Calculated properties

- Cu3AgO2 (R-3m), at 16 GPa: DFT-PBEsol (remark: doubtful) relative permittivity εr (electronic contribution, averaged over directions) 11.11, orientationally averaged refractive index in the long-wavelength limit 3.333